First-principles data

compound; symmetry; system; theory; result
Co₅NiAgCu; P2; -; DFT-r2SCAN; "lattice constant a 4.314 Å; lattice constant b 5.245 Å; lattice constant c 4.317 Å"
GaB₂P₂Sb; P3m1; -; DFT-r2SCAN; "lattice constant a 3.602 Å; lattice constant c 8.898 Å"
MnRh5Se8; I-4m2; P substituting for Se (next to 4 Rh), 1 in 16; DFT-PBEsol; "lattice constant a 7.259 Å; lattice constant c 10.12 Å; mean distance from the doped site to its 4 nearest neighbours 2.275 Å; change in volume per atom -0.791 %"
La₂Co₅B₄; Fmmm; Fe on the Co site (site 2 of 3), site fraction 1/15; DFT-r2SCAN; "lattice constant a 5.177 Å; lattice constant b 9.560 Å; lattice constant c 10.64 Å; mean distance from the doped site to its 4 nearest neighbours 2.019 Å; change in volume per atom 0.016 %"
Zr₅NiSb₃; P6₃/mcm; Co on the Ni site, site fraction 1/4; DFT-r2SCAN; "lattice constant a 8.614 Å; lattice constant c 5.788 Å; mean distance from the doped site to its 8 nearest neighbours 2.658 Å; change in volume per atom 0.060 %"
chalcopyrite CuInTe₂; -; Pt on the In site, site fraction 1/8; DFT-r2SCAN; "lattice constant a 6.220 Å; lattice constant c 12.26 Å; mean distance from the doped site to its 4 nearest neighbours 2.619 Å; change in volume per atom -2.227 %"
Y₃Ru₂Au; P4/mmm; -; DFT-r2SCAN; "lattice constant a 3.427 Å; lattice constant c 10.58 Å"
Hf₅Si₃; P6₃/mcm; Zn on the Si site, site fraction 1/12; DFT-r2SCAN; "lattice constant a 7.865 Å; lattice constant c 5.502 Å; mean distance from the doped site to its 11 nearest neighbours 2.900 Å; change in volume per atom 0.444 %"